Relaxed structures from a DFT study of an adlayer of CN on Al/Cu-terminated θ-CuAl2(101)

They can include metastable forms and reference structures, such as a clean host or a free molecule. Learned potentials proposed many of the starting structures, and made any amorphous part.

A slab (Al48C11Cu24N11), relaxed in rev-vdW-DF2 with the first 30 atoms held:
94
Lattice="12.0884 0 0 -3.0221 11.6434 0 0 0 22.5" pbc="T T F"
Al 3.979 2.763 6
Al 10.023 2.763 6
Al 0.957 6.644 6
Al 7.001 6.644 6
Al -2.065 10.525 6
Al 3.979 10.525 6
Cu 0 1.254 6.348
Cu 6.044 1.254 6.348
Cu 3.022 5.135 6.348
Cu 9.066 5.135 6.348
Cu 0 9.016 6.348
Cu 6.044 9.016 6.348
Al 0.957 3.626 6.696
Al 7.001 3.626 6.696
Al 3.979 7.507 6.696
Al 10.023 7.507 6.696
Al 0.957 11.388 6.696
Al 7.001 11.388 6.696
Al 2.065 1.235 7.896
Al 8.11 1.235 7.896
Al -0.957 5.116 7.896
Al 5.088 5.116 7.896
Al 2.065 8.997 7.896
Al 8.11 8.997 7.896
Cu 3.022 3.607 8.244
Cu 9.066 3.607 8.244
Cu 0 7.488 8.244
Cu 6.044 7.488 8.244
Cu 3.022 11.369 8.244
Cu 9.066 11.369 8.244
Al 5.075 2.087 8.541
Al -1.079 9.788 8.52
Al 5.059 9.885 8.527
Al 11.165 2.15 8.635
Al 2.056 6.011 8.558
Al 8.077 5.953 8.574
Al 0.887 11.293 9.539
Al 6.978 3.577 9.779
Al 10.074 7.407 9.775
Al 7.025 11.386 9.807
Al 1.067 3.607 9.896
Al 3.961 7.477 9.854
Cu 3.074 2.014 10.146
Cu 9.098 2.131 10.224
Cu 0.057 5.932 10.188
Cu 5.993 5.952 10.192
Cu 9.021 9.8 10.238
Cu 2.928 9.983 10.224
Al 1.074 0.475 10.443
Al 6.938 0.77 10.409
Al 10.226 4.47 10.449
Al 7.065 8.241 10.415
Al 4.001 4.394 10.485
Al 0.99 8.325 10.483
Al 5.17 9.914 11.253
Al 8.13 5.876 11.461
Al 2.159 5.987 11.481
Al 11.36 2.144 11.561
Al -1.008 9.612 11.585
Cu 3.188 0.242 11.803
Cu 9.069 8.145 12.036
Cu 3.138 8.442 12.03
Cu 9.27 0.501 12.054
Cu 6.026 4.36 12.067
Al 4.31 2.333 12.25
Cu 0.348 4.36 12.311
Al 8.658 3.297 12.39
Al 8.305 10.791 12.462
Al 5.325 7.485 12.581
Al 2.649 11.016 12.569
C 6.028 2.41 13.158
N -0.225 10.336 13.26
N 7.154 2.716 13.385
C 8.093 0.067 13.477
C 10.037 7.416 13.456
C 0.88 10.739 13.534
C 5.343 5.337 13.589
C 2.269 8.019 13.608
C 7.386 9.363 13.589
N 6.595 8.488 13.659
N 3.288 2.764 13.781
N 4.024 11.31 13.874
C -0.006 0.24 13.981
C 9.684 3.432 14.095
N 4.825 6.29 14.068
N -1.268 6.838 14.12
Al 0.405 6.01 14.183
C 2.273 2.962 14.323
N 1.589 7.443 14.386
N 0.205 1.178 14.655
Al 0.33 3.088 14.689
N 10.515 3.314 14.907
C 0.564 5.033 15.955
N 0.677 3.987 16.489

A slab (Al48C11Cu24N11), relaxed in rev-vdW-DF2 with the first 30 atoms held:
94
Lattice="12.0884 0 0 -3.0221 11.6434 0 0 0 22.5" pbc="T T F"
Al 3.979 2.763 6
Al 10.023 2.763 6
Al 0.957 6.644 6
Al 7.001 6.644 6
Al -2.065 10.525 6
Al 3.979 10.525 6
Cu 0 1.254 6.348
Cu 6.044 1.254 6.348
Cu 3.022 5.135 6.348
Cu 9.066 5.135 6.348
Cu 0 9.016 6.348
Cu 6.044 9.016 6.348
Al 0.957 3.626 6.696
Al 7.001 3.626 6.696
Al 3.979 7.507 6.696
Al 10.023 7.507 6.696
Al 0.957 11.388 6.696
Al 7.001 11.388 6.696
Al 2.065 1.235 7.896
Al 8.11 1.235 7.896
Al -0.957 5.116 7.896
Al 5.088 5.116 7.896
Al 2.065 8.997 7.896
Al 8.11 8.997 7.896
Cu 3.022 3.607 8.244
Cu 9.066 3.607 8.244
Cu 0 7.488 8.244
Cu 6.044 7.488 8.244
Cu 3.022 11.369 8.244
Cu 9.066 11.369 8.244
Al -0.991 9.86 8.539
Al 5.074 9.874 8.549
Al 4.989 2.083 8.584
Al 11.094 2.102 8.591
Al 2.063 5.984 8.578
Al 8.063 5.969 8.583
Al 6.977 3.539 9.713
Al 1.009 3.571 9.715
Al 3.993 7.512 9.75
Al 0.927 11.363 9.747
Al 10.036 7.47 9.76
Al 6.97 11.361 9.776
Cu 8.992 9.815 10.115
Cu 2.97 9.853 10.122
Cu -0.014 5.969 10.221
Cu 5.95 5.96 10.201
Cu 8.978 2.056 10.266
Al 0.878 0.492 10.444
Cu 2.987 2.06 10.358
Al 3.936 4.428 10.401
Al 10.042 4.381 10.417
Al 6.795 0.639 10.502
Al 1.067 8.28 10.487
Al 7.05 8.286 10.469
Al 8.076 5.895 11.436
Al -1.024 9.699 11.389
Al 5.051 9.805 11.375
Al 11.062 2.037 11.588
Al 2.117 6.02 11.553
Cu -0.022 4.256 11.908
Cu 6.162 4.288 11.921
Cu 8.869 0.354 12.041
Al 4.935 2.102 11.987
Cu 9.116 8.137 11.962
Cu 3.16 8.213 11.991
Cu 2.899 0.221 12.055
Al 1.511 2.303 12.446
Al 7.942 2.789 12.569
Al -1.523 6.214 12.568
Al 4.742 6.41 12.579
Al 7.393 9.57 13.003
Al 1.275 9.311 13.079
C 4.753 0.56 13.241
C 10.771 0.802 13.174
C 1.644 4.992 13.253
C 4.661 3.584 13.427
N 1.527 3.859 13.618
C 9.777 4.685 13.627
N 4.594 4.763 13.6
N 1.504 11.085 13.562
N 7.638 11.329 13.567
C 7.658 1.17 13.704
C 1.662 0.894 13.835
N 9.098 3.733 13.794
C 9.201 8.691 13.782
C 3.139 8.613 13.854
N -0.466 7.011 13.961
N 5.714 7.284 13.99
C 0.173 7.99 14.022
C 6.312 8.29 14.033
N 7.684 0.104 14.204
N 1.764 0.102 14.692
N 9.221 8.958 14.928
N 3.037 8.766 15.017

A slab (Al48C11Cu24N11), relaxed in rev-vdW-DF2 with the first 30 atoms held:
94
Lattice="12.0884 0 0 -3.0221 11.6434 0 0 0 22.5" pbc="T T F"
Al 3.979 2.763 6
Al 10.023 2.763 6
Al 0.957 6.644 6
Al 7.001 6.644 6
Al -2.065 10.525 6
Al 3.979 10.525 6
Cu 0 1.254 6.348
Cu 6.044 1.254 6.348
Cu 3.022 5.135 6.348
Cu 9.066 5.135 6.348
Cu 0 9.016 6.348
Cu 6.044 9.016 6.348
Al 0.957 3.626 6.696
Al 7.001 3.626 6.696
Al 3.979 7.507 6.696
Al 10.023 7.507 6.696
Al 0.957 11.388 6.696
Al 7.001 11.388 6.696
Al 2.065 1.235 7.896
Al 8.11 1.235 7.896
Al -0.957 5.116 7.896
Al 5.088 5.116 7.896
Al 2.065 8.997 7.896
Al 8.11 8.997 7.896
Cu 3.022 3.607 8.244
Cu 9.066 3.607 8.244
Cu 0 7.488 8.244
Cu 6.044 7.488 8.244
Cu 3.022 11.369 8.244
Cu 9.066 11.369 8.244
Al -1.042 9.816 8.541
Al 5.077 2.075 8.553
Al 11.185 2.149 8.554
Al 8.061 5.948 8.566
Al 2.045 5.992 8.553
Al 5.084 9.872 8.594
Al 0.93 11.284 9.642
Al 10.048 7.428 9.746
Al 1.059 3.604 9.817
Al 6.945 3.576 9.787
Al 7.048 11.388 9.826
Al 3.923 7.447 9.878
Cu 9.153 2.099 10.141
Cu 2.979 9.844 10.127
Cu 3.111 2.025 10.182
Cu 0.013 5.914 10.155
Cu 5.961 6.007 10.168
Cu 9.048 9.85 10.29
Al 7.054 0.718 10.416
Al 6.996 8.317 10.419
Al 1.176 0.421 10.486
Al 4.01 4.371 10.514
Al 10.179 4.452 10.479
Al 0.952 8.298 10.482
Al 11.403 2.123 11.383
Al 8.1 5.896 11.45
Al 2.077 5.909 11.498
Al 5.103 9.909 11.452
Al -0.963 9.558 11.701
Cu 3.309 0.32 11.906
Cu 6.072 4.447 12.016
Cu 9.012 8.145 11.965
Cu 3.031 8.365 12.049
Cu 9.187 0.52 12.076
Al 8.42 3.232 12.207
Cu 0.14 4.36 12.202
Al 2.594 11.091 12.301
Al 4.492 2.39 12.419
Al 7.994 10.521 12.543
Al 5.125 7.222 12.616
C 9.832 7.292 13.399
C -0.156 10.855 13.352
C 7.001 2.66 13.515
C 9.512 1.654 13.582
C 5.2 5.15 13.572
C 2.048 7.896 13.577
N 5.94 2.181 13.723
C 3.021 2.778 13.724
C 7.127 9.063 13.663
N 6.383 8.154 13.755
N -0.551 9.806 13.752
C 8.967 11.567 13.95
N 4.521 5.982 14.081
N -1.536 6.659 14.08
C 3.375 10.905 14.092
N 10.142 2.423 14.248
Al 0.012 2.789 14.242
N 1.952 2.89 14.183
Al 0.132 5.847 14.209
N 1.373 7.236 14.289
N 0.189 0.885 14.555
N 3.92 10.746 15.113
C -0.013 4.13 15.758
N 0.05 5.243 16.139

A slab (Al48C12Cu24N12), relaxed in rev-vdW-DF2 with the first 30 atoms held:
96
Lattice="12.0884 0 0 -3.0221 11.6434 0 0 0 22.5" pbc="T T F"
Al 3.979 2.763 6
Al 10.023 2.763 6
Al 0.957 6.644 6
Al 7.001 6.644 6
Al -2.065 10.525 6
Al 3.979 10.525 6
Cu 0 1.254 6.348
Cu 6.044 1.254 6.348
Cu 3.022 5.135 6.348
Cu 9.066 5.135 6.348
Cu 0 9.016 6.348
Cu 6.044 9.016 6.348
Al 0.957 3.626 6.696
Al 7.001 3.626 6.696
Al 3.979 7.507 6.696
Al 10.023 7.507 6.696
Al 0.957 11.388 6.696
Al 7.001 11.388 6.696
Al 2.065 1.235 7.896
Al 8.11 1.235 7.896
Al -0.957 5.116 7.896
Al 5.088 5.116 7.896
Al 2.065 8.997 7.896
Al 8.11 8.997 7.896
Cu 3.022 3.607 8.244
Cu 9.066 3.607 8.244
Cu 0 7.488 8.244
Cu 6.044 7.488 8.244
Cu 3.022 11.369 8.244
Cu 9.066 11.369 8.244
Al 5.075 2.064 8.508
Al 11.149 2.125 8.541
Al 2.066 6.005 8.538
Al 8.17 6.028 8.602
Al -0.999 9.865 8.586
Al 5.117 9.895 8.596
Al 6.985 3.548 9.676
Al 1.027 3.573 9.763
Al 3.956 7.482 9.784
Al 1.013 11.277 9.835
Al 7.038 11.351 9.873
Al 10.078 7.536 9.993
Cu 3.062 2.001 10.073
Cu 9.089 2.112 10.093
Cu 6.012 5.947 10.148
Cu -0.011 5.973 10.142
Cu 3.13 9.819 10.246
Cu 9.098 9.865 10.346
Al 4.077 4.287 10.439
Al 6.888 8.412 10.387
Al 1.091 0.509 10.494
Al 7.084 0.575 10.453
Al 10.115 4.462 10.498
Al 0.877 8.398 10.503
Al 2.1 5.893 11.344
Al 11.289 2.119 11.374
Al 8.109 5.917 11.415
Al 5.129 1.944 11.484
Al -0.854 9.975 11.839
Cu 0.183 4.288 11.944
Cu 6.159 4.28 11.899
Cu 9.211 0.709 12.021
Cu 3.116 0.602 12.071
Cu 2.895 8.12 12.067
Cu 8.682 8.161 12.105
Al 4.855 10.268 12.165
Al 8.365 3.144 12.489
Al 8.078 10.908 12.535
Al 4.414 5.723 12.77
C 5.145 8.5 13.019
N 5.004 7.389 13.413
C 6.121 3.239 13.47
Al 9.866 6.672 13.633
C 1.981 8.803 13.588
C 7.92 9.011 13.632
C -1.138 9.059 13.647
Al 1.269 2.965 13.736
C 9.083 1.482 13.776
C -0.669 5.402 13.805
N 4.138 11.048 13.788
C -0.108 0.504 13.861
C 2.837 1.364 13.941
C 8.624 4.444 14.043
Al 1.218 11.418 14.047
N -0.004 4.487 14.155
C 3.156 11.548 14.174
N 3.557 4.929 14.28
N 1.363 9.551 14.265
N 7.38 9.815 14.316
N 0.251 1.49 14.393
N -1.401 8.209 14.428
N 5.999 2.652 14.487
C 2.713 4.148 14.509
N 8.808 5.441 14.651
N 9.189 1.822 14.896
N 3.221 1.01 15.046

A slab (Al48C12Cu24N12), relaxed in rev-vdW-DF2 with the first 30 atoms held:
96
Lattice="12.0884 0 0 -3.0221 11.6434 0 0 0 22.5" pbc="T T F"
Al 3.979 2.763 6
Al 10.023 2.763 6
Al 0.957 6.644 6
Al 7.001 6.644 6
Al -2.065 10.525 6
Al 3.979 10.525 6
Cu 0 1.254 6.348
Cu 6.044 1.254 6.348
Cu 3.022 5.135 6.348
Cu 9.066 5.135 6.348
Cu 0 9.016 6.348
Cu 6.044 9.016 6.348
Al 0.957 3.626 6.696
Al 7.001 3.626 6.696
Al 3.979 7.507 6.696
Al 10.023 7.507 6.696
Al 0.957 11.388 6.696
Al 7.001 11.388 6.696
Al 2.065 1.235 7.896
Al 8.11 1.235 7.896
Al -0.957 5.116 7.896
Al 5.088 5.116 7.896
Al 2.065 8.997 7.896
Al 8.11 8.997 7.896
Cu 3.022 3.607 8.244
Cu 9.066 3.607 8.244
Cu 0 7.488 8.244
Cu 6.044 7.488 8.244
Cu 3.022 11.369 8.244
Cu 9.066 11.369 8.244
Al -0.976 9.871 8.547
Al 5.069 9.871 8.547
Al 5.026 2.105 8.607
Al 11.07 2.105 8.607
Al 2.032 5.982 8.579
Al 8.076 5.981 8.579
Al 0.958 3.57 9.741
Al 7.002 3.57 9.741
Al 3.991 7.491 9.755
Al 10.035 7.49 9.755
Al 0.924 11.373 9.757
Al 6.968 11.373 9.757
Cu 2.962 9.836 10.114
Cu 9.006 9.836 10.114
Cu -0.056 5.98 10.235
Cu 5.988 5.98 10.235
Cu 2.95 2.077 10.339
Cu 8.995 2.077 10.339
Al 3.872 4.492 10.374
Al 9.916 4.492 10.374
Al 0.774 0.565 10.464
Al 6.818 0.565 10.464
Al 1.04 8.291 10.479
Al 7.085 8.291 10.479
Al -1.006 9.75 11.383
Al 5.038 9.75 11.383
Al 2.045 6.046 11.591
Al 8.089 6.046 11.591
Cu -0.036 4.286 11.916
Cu 6.008 4.286 11.916
Cu 2.897 0.25 12.036
Cu 8.941 0.25 12.036
Al 4.844 2.063 11.951
Al 10.888 2.063 11.951
Cu 3.117 8.22 11.985
Cu 9.161 8.22 11.985
Al 1.5 2.301 12.436
Al 7.544 2.301 12.436
Al -1.422 6.379 12.589
Al 4.622 6.379 12.589
Al 1.297 9.416 13.068
Al 7.341 9.415 13.068
C 4.742 0.583 13.278
C 10.785 0.583 13.278
C 1.639 5.003 13.315
C 7.684 5.004 13.315
C 4.495 3.524 13.4
C 10.539 3.524 13.4
N 1.586 3.846 13.597
N 7.63 3.846 13.597
N 4.491 4.706 13.559
N 10.535 4.706 13.559
N 1.607 11.127 13.696
N 7.651 11.127 13.696
C 1.662 0.877 13.813
C 7.706 0.877 13.814
C 3.125 8.599 13.854
C 9.169 8.598 13.855
N -0.426 7.172 14.024
N 5.618 7.172 14.024
C 0.206 8.153 14.085
C 6.25 8.153 14.085
N 1.746 0.018 14.607
N 7.791 0.02 14.609
N 3.115 8.697 15.026
N 9.159 8.695 15.027

A slab (Al48C12Cu24N12), relaxed in rev-vdW-DF2 with the first 30 atoms held:
96
Lattice="12.0884 0 0 -3.0221 11.6434 0 0 0 22.5" pbc="T T F"
Al 3.979 2.763 6
Al 10.023 2.763 6
Al 0.957 6.644 6
Al 7.001 6.644 6
Al -2.065 10.525 6
Al 3.979 10.525 6
Cu 0 1.254 6.348
Cu 6.044 1.254 6.348
Cu 3.022 5.135 6.348
Cu 9.066 5.135 6.348
Cu 0 9.016 6.348
Cu 6.044 9.016 6.348
Al 0.957 3.626 6.696
Al 7.001 3.626 6.696
Al 3.979 7.507 6.696
Al 10.023 7.507 6.696
Al 0.957 11.388 6.696
Al 7.001 11.388 6.696
Al 2.065 1.235 7.896
Al 8.11 1.235 7.896
Al -0.957 5.116 7.896
Al 5.088 5.116 7.896
Al 2.065 8.997 7.896
Al 8.11 8.997 7.896
Cu 3.022 3.607 8.244
Cu 9.066 3.607 8.244
Cu 0 7.488 8.244
Cu 6.044 7.488 8.244
Cu 3.022 11.369 8.244
Cu 9.066 11.369 8.244
Al 5.068 2.122 8.529
Al 11.084 2.074 8.562
Al 1.995 5.99 8.581
Al 8.13 6.002 8.604
Al -0.932 9.875 8.568
Al 5.077 9.874 8.581
Al 0.919 3.61 9.682
Al 3.987 7.402 9.744
Al 6.963 3.573 9.835
Al 10.06 7.469 9.834
Al 1.003 11.376 9.777
Al 7.066 11.319 9.863
Cu 2.957 2.096 10.136
Cu 9.016 2.022 10.188
Cu 6.07 5.947 10.182
Cu 9.141 9.806 10.161
Cu 3.028 9.859 10.189
Al 7.052 8.323 10.338
Al 9.959 4.377 10.429
Cu -0.022 5.988 10.391
Al 0.938 8.367 10.416
Al 1.066 0.476 10.524
Al 7.068 0.559 10.472
Al 3.766 4.608 10.473
Al 5.081 2.111 11.36
Al 11.057 1.932 11.495
Al 5.227 9.877 11.511
Al -0.882 9.88 11.654
Al 7.852 6.035 11.904
Cu 3.342 8.256 11.941
Cu 3.218 0.454 11.999
Cu 0.022 4.119 11.989
Cu 5.721 4.389 12.024
Al 1.931 6.234 12.06
Cu 8.94 8.315 12.076
Cu 9.201 0.409 12.198
Al 10.505 5.992 12.495
Al 2.088 10.649 12.52
Al 1.428 1.688 12.998
C 7.558 4.548 13.221
Al 5.133 7.267 13.236
C 7.218 7.751 13.248
C 1.804 4.63 13.259
C -1.233 8.664 13.262
C 1.777 7.839 13.438
N 1.595 3.484 13.526
C 10.587 4.313 13.645
N -1.302 7.521 13.61
N 7.631 8.858 13.634
N 1.819 9.031 13.57
N 6.233 0.003 13.704
C 3.311 0.917 13.849
N 7.699 3.548 13.837
C 4.85 5.406 13.852
C 7.064 0.775 14.003
N 4.664 4.249 13.991
Al 8.733 2.005 14.149
N 0.425 0.652 14.194
N 10.199 3.329 14.184
Al 6.888 10.569 14.23
C 8.704 11.446 14.349
N 4.844 8.347 14.845
N 3.43 1.114 15.002
C 5.437 9.348 15.024
C 9.472 0.386 15.667
N 9.042 1.428 16.019

A slab (Al48C13Cu24N13), relaxed in rev-vdW-DF2 with the first 30 atoms held:
98
Lattice="12.0884 0 0 -3.0221 11.6434 0 0 0 22.5" pbc="T T F"
Al 3.979 2.763 6
Al 10.023 2.763 6
Al 0.957 6.644 6
Al 7.001 6.644 6
Al -2.065 10.525 6
Al 3.979 10.525 6
Cu 0 1.254 6.348
Cu 6.044 1.254 6.348
Cu 3.022 5.135 6.348
Cu 9.066 5.135 6.348
Cu 0 9.016 6.348
Cu 6.044 9.016 6.348
Al 0.957 3.626 6.696
Al 7.001 3.626 6.696
Al 3.979 7.507 6.696
Al 10.023 7.507 6.696
Al 0.957 11.388 6.696
Al 7.001 11.388 6.696
Al 2.065 1.235 7.896
Al 8.11 1.235 7.896
Al -0.957 5.116 7.896
Al 5.088 5.116 7.896
Al 2.065 8.997 7.896
Al 8.11 8.997 7.896
Cu 3.022 3.607 8.244
Cu 9.066 3.607 8.244
Cu 0 7.488 8.244
Cu 6.044 7.488 8.244
Cu 3.022 11.369 8.244
Cu 9.066 11.369 8.244
Al 5.051 2.056 8.529
Al 11.112 2.104 8.542
Al 2.032 5.975 8.499
Al 8.062 5.956 8.555
Al -0.977 9.863 8.598
Al 5.131 9.903 8.628
Al 3.946 7.425 9.703
Al 6.991 3.54 9.805
Al 1.021 3.59 9.795
Al 9.972 7.485 9.807
Al 1.036 11.298 9.872
Al 7.012 11.391 9.91
Cu -0.004 6.018 10.1
Cu 3.027 1.975 10.221
Cu 9.078 2.176 10.177
Cu 6.056 5.791 10.184
Cu 3.121 9.83 10.207
Al 9.99 4.67 10.276
Cu 9.036 9.811 10.26
Al 7.023 0.697 10.44
Al 4.13 4.23 10.417
Al 1.083 0.45 10.481
Al 6.893 8.192 10.543
Al 0.992 8.383 10.476
Al 11.296 2.146 11.354
Al 2.083 5.81 11.355
Al 4.975 1.875 11.689
Al 8.011 5.745 11.779
Al -0.908 9.75 11.781
Cu -0.053 4.426 11.912
Cu 3.012 8.036 12.009
Cu 9.313 0.765 12.112
Cu 8.907 8.133 12.06
Al 4.773 10.475 12.117
Cu 3.045 0.415 12.226
C 5.426 8.592 12.177
Cu 9.662 3.804 12.431
Al 8.087 10.767 12.44
Al 5.177 5.797 12.503
N 4.966 7.615 12.804
C -1.208 8.16 13.042
C 5.907 2.413 13.375
C 2 8.498 13.546
C 0.202 0.221 13.605
C 7.124 5.732 13.622
C 8.019 8.845 13.616
N 4.166 4.763 13.714
N -1.096 7.147 13.658
N 3.942 10.907 13.79
C 9.273 1.029 13.977
Al -1.297 5.322 14.014
N 7.363 9.712 14.094
N 0.882 0.996 14.167
N 6.724 2.741 14.154
C 3.68 3.796 14.166
Al 0.925 10.936 14.181
Al 2.398 2.211 14.263
N 1.29 9.066 14.298
C 2.916 11.224 14.252
Al 8.536 3.119 14.404
C 0.377 4.438 14.658
N 6.709 5.775 14.727
N 1.173 3.589 14.796
N 9.158 1.405 15.101
C 3.145 1.027 15.712
C 9.183 4.512 15.691
N 9.952 5.397 15.831
N 0.493 11.588 15.997

A slab (Al48C13Cu24N13), relaxed in rev-vdW-DF2 with the first 30 atoms held:
98
Lattice="12.0884 0 0 -3.0221 11.6434 0 0 0 22.5" pbc="T T F"
Al 3.979 2.763 6
Al 10.023 2.763 6
Al 0.957 6.644 6
Al 7.001 6.644 6
Al -2.065 10.525 6
Al 3.979 10.525 6
Cu 0 1.254 6.348
Cu 6.044 1.254 6.348
Cu 3.022 5.135 6.348
Cu 9.066 5.135 6.348
Cu 0 9.016 6.348
Cu 6.044 9.016 6.348
Al 0.957 3.626 6.696
Al 7.001 3.626 6.696
Al 3.979 7.507 6.696
Al 10.023 7.507 6.696
Al 0.957 11.388 6.696
Al 7.001 11.388 6.696
Al 2.065 1.235 7.896
Al 8.11 1.235 7.896
Al -0.957 5.116 7.896
Al 5.088 5.116 7.896
Al 2.065 8.997 7.896
Al 8.11 8.997 7.896
Cu 3.022 3.607 8.244
Cu 9.066 3.607 8.244
Cu 0 7.488 8.244
Cu 6.044 7.488 8.244
Cu 3.022 11.369 8.244
Cu 9.066 11.369 8.244
Al 5.126 2.113 8.569
Al 11.184 2.113 8.564
Al 2.1 6.01 8.573
Al 8.148 6.013 8.597
Al -1.029 9.814 8.579
Al 5.063 9.825 8.604
Al 0.875 11.37 9.677
Al 6.963 11.31 9.799
Al 4.119 7.419 9.889
Cu 9.11 1.979 10.036
Al 7.061 3.516 10.028
Al 1.049 3.65 9.98
Al 10.045 7.473 10.022
Cu 6.112 5.801 10.133
Cu 0.047 5.983 10.114
Cu 2.958 9.821 10.095
Cu 3.05 2.1 10.152
Cu 9.041 9.823 10.239
Al 10.098 4.645 10.34
Al 1.076 0.618 10.456
Al 3.989 4.441 10.479
Al 6.911 8.287 10.464
Al 0.862 8.376 10.464
Al 7.159 0.375 10.597
Al 11.197 2.236 11.431
Al 5.065 1.888 11.494
C 5.204 8.296 11.52
Al 2.036 5.988 11.567
Al 8.013 5.792 11.805
Al -0.914 9.805 11.806
Cu 3.076 0.424 12.012
Cu 8.906 3.415 12.003
Cu 2.813 8.268 11.964
Cu 9.19 0.613 12.132
Cu 8.856 8.293 12.143
Cu -0.121 4.563 12.15
Al 8.405 11.164 12.23
Al 1.992 10.683 12.252
N 4.763 8.549 12.728
C 5.459 2.71 13.284
C 6.663 5.995 13.297
Al 5.551 10.222 13.339
C -0.787 8.579 13.434
C 7.947 8.912 13.689
C -0.072 0.669 13.759
C 3.038 1.002 13.781
C 8.855 1.497 13.773
Al 3.957 7.026 13.82
N 5.714 6.316 13.914
N 3.22 5.218 14.076
N -0.533 7.646 14.113
N 2.759 10.878 14.06
N 6.028 3.194 14.194
Al 7.867 3.579 14.152
C 2.6 4.231 14.171
Al -0.57 5.755 14.248
N 7.038 9.441 14.246
N 0.226 1.606 14.422
C 3.891 10.749 14.353
N 2.959 1.405 14.902
N 8.575 1.919 14.86
Al 1.62 2.697 14.974
N 9.82 5.584 15.143
C 8.824 4.968 15.194
C 3.306 7.766 15.5
C 0.341 4.81 15.856
N 0.88 3.849 16.286
N 2.796 8.136 16.48

A slab (Al48C13Cu24N13), relaxed in rev-vdW-DF2 with the first 30 atoms held:
98
Lattice="12.0884 0 0 -3.0221 11.6434 0 0 0 22.5" pbc="T T F"
Al 3.979 2.763 6
Al 10.023 2.763 6
Al 0.957 6.644 6
Al 7.001 6.644 6
Al -2.065 10.525 6
Al 3.979 10.525 6
Cu 0 1.254 6.348
Cu 6.044 1.254 6.348
Cu 3.022 5.135 6.348
Cu 9.066 5.135 6.348
Cu 0 9.016 6.348
Cu 6.044 9.016 6.348
Al 0.957 3.626 6.696
Al 7.001 3.626 6.696
Al 3.979 7.507 6.696
Al 10.023 7.507 6.696
Al 0.957 11.388 6.696
Al 7.001 11.388 6.696
Al 2.065 1.235 7.896
Al 8.11 1.235 7.896
Al -0.957 5.116 7.896
Al 5.088 5.116 7.896
Al 2.065 8.997 7.896
Al 8.11 8.997 7.896
Cu 3.022 3.607 8.244
Cu 9.066 3.607 8.244
Cu 0 7.488 8.244
Cu 6.044 7.488 8.244
Cu 3.022 11.369 8.244
Cu 9.066 11.369 8.244
Al 5.079 2.078 8.536
Al 11.209 2.155 8.537
Al 2.058 5.993 8.583
Al 8.095 5.976 8.57
Al -0.971 9.848 8.586
Al 5.111 9.867 8.598
Al 7.023 3.553 9.788
Al 1.017 11.263 9.802
Al 7.069 11.359 9.796
Al 1.034 3.604 9.923
Al 10.008 7.441 9.863
Al 3.964 7.475 9.898
Cu 9.142 2.07 10.053
Cu -0.033 5.921 10.117
Cu 5.993 5.951 10.105
Cu 3.067 2.037 10.158
Cu 3.142 9.824 10.236
Cu 9.09 9.842 10.227
Al 0.881 8.329 10.361
Al 1.093 0.54 10.547
Al 7.126 0.607 10.473
Al 3.907 4.46 10.475
Al 10.048 4.47 10.531
Al 6.944 8.316 10.458
Al 11.238 2.173 11.415
Al 5.09 2.025 11.524
Al 8.026 5.926 11.567
Al 1.963 5.978 11.56
Al -0.924 9.779 11.668
Al 5.228 9.906 11.752
Cu 5.994 4.439 11.925
Cu 3.239 0.341 12.015
Cu 9.224 0.531 11.967
Cu 8.923 8.185 12.062
Cu 2.605 8.303 12.118
Cu -0.047 4.502 12.216
Al 8.027 10.669 12.434
Al 2.421 10.914 12.409
C -1.082 8.277 13.025
C 9.003 1.868 13.264
C 5.573 2.885 13.293
C 5.041 8.63 13.353
C -0.03 0.353 13.54
N -0.889 7.332 13.705
C 8.138 8.824 13.687
C 1.825 9.173 13.655
C 3.234 0.661 13.849
N 8.815 2.886 13.828
Al 7.802 4.447 13.806
Al 3.235 6.65 13.891
C 3.481 11.547 13.948
N 4.83 7.651 13.984
N 6.124 3.576 14.104
N 0.401 1.226 14.203
N 3.359 4.755 14.206
C 2.713 3.785 14.319
N 7.558 9.645 14.316
Al -0.463 5.604 14.527
N 1.241 9.51 14.617
N 7.041 0.257 14.922
N 3.098 0.957 14.996
Al 1.725 2.207 15.023
C 8.764 5.417 15.257
N 9.893 5.684 15.387
C 1.094 6.5 15.468
N 2.22 6.83 15.498
C 0.066 4.008 15.936
N 0.761 3.132 16.323
